First-principles data

According to LAK on r²SCAN geometries, an O atom (bonded to 1 In and 2 Ga; 3.46 Å from the defect) at an O vacancy with one H 2.5 Å away (charge -1; as H on metal; the missing O was bonded to 4 In; the metals nearest to the vacant site are In at 1.9 Å, In at 2.0 Å, In at 2.5 Å, In at 2.7 Å and Ga at 3.6 Å) in low-density amorphous InGaZnO4 (5.53 g/cm³) (remark: such values missed their lab check; a learned potential made the glass; metals trap two of the electrons, and in HSE06 such forms are almost never as stable as charge +1; includes a lasting rearrangement of the glass) has a ¹⁷O quadrupolar coupling constant C_Q of 5.38 MHz. At the r²SCAN level, an O atom (neighbours Ga at 1.85 Å (which has 4 O), Ga at 1.95 Å (5 O), In at 2.10 Å (5 O); 2.66 Å from the defect) at an O vacancy (charge 0; the missing O was bonded to 3 In and 1 Ga; nearest metals Ga at 1.6 Å, In at 1.8 Å, In at 2.6 Å, In at 2.7 Å and Ga at 3.2 Å) in amorphous In-Ga-Zn oxide (In:Ga:Zn = 1:4:1) (remark: such values missed their lab check; a learned potential made the glass) shows a ¹⁷O quadrupolar coupling constant C_Q of 2.92 MHz and an EFG asymmetry parameter η of 0.40.